DFT results

We ran rev-vdW-DF2 on a monolayer of MoSe2 atop a polar Ga2Se3 monolayer isostructural with α-In2Se3 (2×2/√3×√3 supercell rotated by 30°, polar layer strained to match, change as the dipole flips from pointing away from MoSe2 to pointing toward it) (remark: not checked against measurements; sensitive to the choice of valence shells) and found that its ΔE per unit area is 1.19 meV/Å².
When an O atom (bonded to 2 In and 1 Zn; 2.38 Å from the defect) at an O vacancy holding one H (charge -1; as H on metal; the missing O was bonded to 3 In and 1 Zn; nearest metals Zn at 2.1 Å, In at 2.3 Å, In at 2.5 Å, In at 2.5 Å and In at 2.8 Å) in amorphous InGaZnO4 with a low mass density of 5.53 g cm⁻³ is calculated with LAK on r2SCAN geometries (remark: such values missed their lab check; a learned potential made the glass; it may ionize in a larger cell; metals trap two of the electrons, and in HSE06 such forms are almost never as stable as charge +1), the ¹⁷O NMR quadrupolar coupling parameter C_Q is 2.58 MHz.
When an O atom (bonded to 2 H, and to Hf of the surface; donating 2 H bonds to O) of intact adsorbed H2O on hydroxylated monoclinic HfO2(001) surface (7.6 bridging OH/nm²) (at a coverage of 0.95/nm²) is calculated with HSE06 ΔSCF on r2SCAN+rVV10 geometries (remark: not checked against measurements), the O 1s binding energy shift relative to O bonded to 2 H in gas-phase H2O is -0.93 eV.
We ran harmonic transition-state theory on rev-vdW-DF2 on the reaction Ni(tmeda)Cl2* → Ni(CH3N(CH2)CH2CH2N(CH3)CH3)Cl2* + H* on Ni/Si-terminated NiSi(111) precovered with 2.6 H per nm² (1.54 nm² cell, tmeda: tetramethylethylenediamine) (remark: this method missed its lab check on clean surfaces' barriers; an adsorbed state may be short-lived; only an estimate, as no saddle converged; may be too fast, as any rise to the separated fragments isn't counted) and found that its log10(k1/s⁻¹), forward step, T = 200 °C is -9.2, its log10(k1/s⁻¹), forward step, T = 300 °C is -5.2 and its log10(k1/s⁻¹), forward step, T = 400 °C is -2.4.
We ran optB88-vdW//rev-vdW-DF2 on CH3NC(CH2)NCH2* → CH3NC(CH2)N* + CH2* on the Al/Cu-terminated θ-CuAl2(101) surface (remark: not checked against measurements) and found that its ΔEr (each adsorbed species calculated separately) is -0.32 eV.
When an O atom (bonded to 1 In and 2 Ga; 3.59 Å from the defect) at an O vacancy with one H 2.1 Å away (charge -1; as H on metal; the missing O was bonded to 1 In and 2 Ga; the metals nearest to the vacant site are Ga at 1.6 Å, Ga at 1.6 Å, In at 2.3 Å, Ga at 3.5 Å and Ga at 3.8 Å) in a-InGaZnO (In:Ga:Zn = 2:3:1) is calculated with r²SCAN (remark: not checked against measurements; a learned potential made the glass; metals trap two of the electrons, and in HSE06 such forms are almost never as stable as charge +1; without the cell's charged background, about 0.2 eV higher per unit of positive charge; with the core hole its sign may differ), the O 1s BE shift (initial state only) vs. mean O BE of the defect-free film is -0.24 eV and the O 1s binding energy shift without final-state effects, relative to the same atom in the absence of the defect is -0.01 eV.
We ran HSE on a substitutional Nb impurity at the Ge site in rutile germanium dioxide (space group P4_2/mnm) (total magnetic moment 0 μB for q = +1 and 1 μB for q = 0) and found that its (+/0) defect level above the top of the valence band is 2.88 eV and its donor ionization energy (+/0) is 0.89 eV.
When the complex formed by a substitutional Al impurity at the Si site and a substitutional B impurity at the C site in 4H-silicon carbide (space group P6_3mc) (ground-state configuration in each charge state) is calculated with HSE (remark: not checked against measurements), the CTL (0/-1) referenced to the valence band edge, cell volume changed hydrostatically by -1.5% is 1.012 eV, the CTL (0/-1) referenced to the valence band edge, cell volume changed hydrostatically by +1.5% is 1.006 eV, the (0/-1) charge transition level above the VBM at -2% biaxial strain in the (001) plane is 1.010 eV, the (0/-1) charge transition level above the VBM at +2% biaxial strain in the (001) plane is 0.893 eV, the defect level E(0/-1) − Ev in the most stable orientation, uniaxially stressed along [100] to -1% strain is 0.979 eV and the defect level E(0/-1) − Ev in the most stable orientation, uniaxially stressed along [100] to +1% strain is 0.992 eV.
We ran transition-state theory on rev-vdW-DF2//r2SCAN+rVV10 on the ligand transfer O* + SOF2 → O-SOF* + F*, which hands F to a top Zn atom (originally bonded to 3 O) on wurtzite-type ZnO(10-10), clean surface (A = 1.34 nm² per surface cell) (remark: not checked against measurements) and found that its log10 of the reaction rate per free site (s⁻¹) from the gas at 1 Torr and 150 °C is 3.8, its log10 of the reaction rate per free site (s⁻¹) from the gas at 1 Torr and 250 °C is 3.1, its log10 of the reaction rate per free site (s⁻¹) from the gas at 1 Torr and 350 °C is 2.7, its log10 of the first-order rate constant in s⁻¹ for reaction of the adsorbed reactant at 150 °C is 7.3, its log10 of the first-order rate constant in s⁻¹ for reaction of the adsorbed reactant at 250 °C is 8.2 and its log10 of the first-order rate constant in s⁻¹ for reaction of the adsorbed reactant at 350 °C is 8.8.
We ran r²SCAN on C on P's site next to O on P's site in zinc-blende InP (space group F-43m) (charge 0) and found that its atoms-in-molecules (AIM) charge of one phosphorus atom 4.5 Å from the defect's center is -0.83 e, its average Bader charge of 3 P atoms 5.4 Å from the defect center is -0.83 e, its atoms-in-molecules (AIM) charge of one indium atom 6.1 Å from the defect's center is 0.82 e and its atoms-in-molecules (AIM) charge of one phosphorus atom 6.1 Å from the defect's center is -0.83 e.
When a CuInP2S6-type monolayer of CuScP2Se6 (relaxed from a polar start, dipole pointing up) is calculated with LDA (remark: not checked against measurements; it has no polar well), the VBM relative to the vacuum level above is -5.355 eV and the CBM vs. vacuum (top surface) is -4.674 eV.
When C_O with added H near the a-SiO2/a-InGaZnO4 interface (d_int = 2.2 Å (in a-InGaZnO4, from interface #2)) is calculated with HSE (remark: one site in one model; the passivant doesn't stay bonded at the defect), the total spin moment in charge state +4 is 1 μ_B and the largest Hirshfeld atomic magnetic moment, on O, in charge state +4 is 0.28 μ_B.
When the etch step (*Si)GeF3 + HF(g) → *SiH + GeF4(g) (HF breaking the last Ge-Si back bond; once the site has reacted with 2 F2) on fluorine-passivated Si0.5Ge0.5(100)-2×1 surface with a single F bonded to every dimer atom (at the Ge that starts bonded to F at 1.70, F at 1.76, F at 1.76, F at 2.27 and Si at 2.37 Å, whose 2.37 Å bond breaks, 1.22 nm² cell) is calculated with r2SCAN+rVV10 (remark: may include the relief of strain in an etched pit; one random arrangement of the alloy; other bonds change too), the zero-point energy correction to the reaction energy from separated reactants to separated products is 0.00 eV.
When the complex formed by a substitutional S impurity at the N site and a missing Ga atom in wurtzite gallium nitride (space group P6_3mc) (total magnetic moment 1 μB for q = -1 and 0 μB for q = -2) is calculated with HSE06 + one-dimensional multiphonon theory (remark: such values missed their lab check badly, and real capture can be far faster), the direct multiphonon-emission cross section for conduction-band electron capture at 300 K, q = -1 is 1.2e-20 cm², the direct multiphonon-emission cross section for conduction-band electron capture at 150 K, q = -1 is 1.6e-21 cm², the direct multiphonon-emission cross section for conduction-band electron capture at 450 K, q = -1 is 4.3e-20 cm², the Cn (300 K, direct multiphonon capture, defect charge q = -1 before capture) is 3e-13 cm³/s and the activation energy of the electron capture cross-section near 300 K, charge state -1 is 0.08 eV.
We ran optB88-vdW on rev-vdW-DF2 geometries on an ordered monolayer of the amine C8H19N (R-NH2 → RNH2*, R = octyl) on unfunctionalized MgO(100) (molecules packed at 3.25 per nm², 2 to a cell) (remark: not checked against measurements) and found that its per-molecule reaction energy ΔEr (from the uncoated surface and gaseous reactant, ΔEr < 0 favorable) is -1.51 eV.
We ran ωB97M-V/SMD//B3LYP-D4 on W–O bond cleavage in WO2(OH)-OWO2OH (a cluster model of WO3) by OH⁻ in aqueous solution (reactants plus 6 explicit H2O, etchant conc. 1 M, hydrolysis route) (remark: this method missed its lab check; includes the metal's uptake of water; the metal may hold too few waters; forms with a further bridge, which can be much lower, were left out) and found that its relative Gibbs energy of the pre-reactive complex (25 °C, separated reactants as zero) is -127.0 kJ mol⁻¹, its relative Gibbs free energy of the W–O cleavage TS at 25 °C (separated reactants = 0) is -90.4 kJ mol⁻¹ and its Gibbs energy ΔG of the post-reactive complex relative to the reactants at infinite separation (25 °C) is -103.5 kJ mol⁻¹.